At the RPA, on RPBE's structures level, the (100) surface of Ti4C3N (Pm-3m) (sites: 1) shows a ΔE_H* (RPA) of -0.11 eV.
According to RPA, on RPBE's structures, 1T-TiSeS(0001) (sites: 1) has a ΔE_H* (RPA) of 0.37 eV.
At the RPA, on RPBE's structures level, Hg<sub>2</sub>Ag<sub>3</sub>Sc(001) (#12) (sites: 1) shows a ΔE_H* (RPA) of 0.41 eV.
At the RPA, on RPBE's structures level, TaHf<sub>2</sub>C<sub>3</sub>(11-22) (#164) (sites: 1) shows a ΔE_H* (RPA) of -1.07 eV.
At the RPA, on RPBE's structures level, L10 ZnPd(101) (sites: 1) shows a ΔE_H* (RPA) of -0.20 eV.
According to RPA, on RPBE's structures, Au<sub>2</sub>TaTi<sub>2</sub>C<sub>2</sub>(0001) (#166) (sites: 1) has a ΔE_H* (RPA) of 0.45 eV, an adsorption energy of OH in the random phase approximation of 0.43 eV and a RPA adsorption energy of H relative to that of OH of 0.02 eV.
According to RPA, on RPBE's structures, the (114) surface of NiPt3Zn4 (I4/mmm) has a ΔE_H* (RPA) of -0.46 eV.
According to RPA, on RPBE's structures, the (001) surface of RuPt (P4/mmm) has a ΔE_H* (RPA) of -0.60 eV, an adsorption energy of CO in the random phase approximation of -1.61 eV and a RPA adsorption energy of H relative to that of CO of 1.02 eV.
At the RPA, on RPBE's structures level, α-manganese arsenide(10-10) (sites: 1) shows a ΔE_H* (RPA) of 0.01 eV, an adsorption energy of CO in the random phase approximation of 0.06 eV and a RPA adsorption energy of H relative to that of CO of -0.05 eV.
At the RPA, on RPBE's structures level, zirconium sesquioxide(101) (#115) (sites: 1) shows a ΔE_H* (RPA) of -0.92 eV.
According to RPA, on RPBE's structures, IrNiGe<sub>2</sub>(011) (#11) (sites: 1) has a ΔE_H* (RPA) of -0.21 eV.
At the RPA, on RPBE's structures level, NiMgSi(001) (#129) (sites: 2) shows a ΔE_H* (RPA) of -0.29 eV, an adsorption energy of CO in the random phase approximation of -0.36 eV and a RPA adsorption energy of H relative to that of CO of 0.07 eV.